First-principles data

Zn2CuPd9 in P4/mmm, tetragonal, substitutional Ga impurity at the Zn site, 1 in 8; HISS; density of states within about 0.4 eV of the Fermi level 0.580 states/eV per atom
Ti4C3Ge in P6_3/mmc, hexagonal; GGA-PBEsol; density of states within about 0.4 eV of the Fermi level 0.275 states/eV per atom; shear modulus (Hill average) 153.4 GPa; Young's modulus (Hill average) 367.8 GPa; elastic constant C11 413.0 GPa; elastic constant C12 101.6 GPa; elastic constant C13 107.7 GPa
AgIrMoW in Pmm2, orthorhombic, neutral Mo antisite on the W site (next to 6 Ag, 2 Ir and 4 W), 32-atom cell; HISS; density of states within about 0.4 eV of the Fermi level 0.553 states/eV per atom
BaCrS3 in P63/mmc, Sb substituting for Cr, 1 in 6; GGA-PBEsol; lattice constant a 6.617 Å; lattice constant c 5.652 Å; mean distance from the doped site to its 6 nearest neighbours 2.472 Å; change in volume per atom 4.255 %
Hf2Zn3In in Fmmm, neutral Hf-on-In antisite, 36-atom cell, from the pure elements; GGA-PBEsol; defect formation energy 1.33 eV
Sn2HfSiO6 in R3, sheet, 1 layer; HSEsol; electron affinity 1.53 eV
TaWMo3 in I4mm; HSE; density of states within about 0.4 eV of the Fermi level 0.309 states/eV per atom
TiAg2MgS4 in I-4, tetragonal; BEEF-vdW; calculated band gap 1.41 eV
BaCuCrTeS2 in P21/m; r2SCAN+rVV10 (remark: doubtful: it includes the strain energy of another functional's geometry); energy of mixing from BaCuCrTe3 and BaCuCrS3 in the P21/m structure 41.70 meV/atom
MgCa5S6 in C2/m, monoclinic; r²SCAN; volume 22.2 Å³ per atom
Ga5NPAs3 in Imm2, orthorhombic, substitutional C impurity at the N site, 1 in 5; GGA-PBEsol; substitution energy 1.99 eV
CdLiCsO2 (010) surface in P-1, triclinic, 11.2 Å film; GGA-PBEsol; ionization potential 3.78 eV